First-principles data

[PET-OMat-S+D3(BJ) (machine-learned potential)] Hf2N2ClBr [R3m, no. 160], isolated sheet, 2L: cleavage energy = 0.31 J/m2
[rev-vdW-DF2] C [R-3m, no. 166], isolated sheet, 2L: cleavage energy = 0.39 J/m2
[PBE+D3] Sb2Se3 [Pnma, no. 62], isolated sheet, 3L: cleavage energy = 0.44 J/m2
[PET-OMAD-S+D3(BJ) (machine-learned potential)] WMoS2Te2 [Cm, no. 8], isolated sheet, 3L: cleavage energy = 1.17 J/m2
[PBEsol+D3] 1T-SnSe2 [P-3m1], sheet, 1 layer: cleavage energy = 0.41 J/m2
[PET-MAD-S 1.6+D3(BJ) (machine-learned potential)] SnGeS2Se2 [Pm, no. 6], isolated sheet, 3L: cleavage energy = 0.37 J/m2
[PBE+D3(BJ)] ZrBr [R-3m, no. 166], isolated sheet, 2L: cleavage energy = 0.35 J/m2
[PET-OMat-S+D3(BJ) (machine-learned potential)] Ga2TeSe [P3m1, no. 156], isolated sheet, 3L: cleavage energy = 0.31 J/m2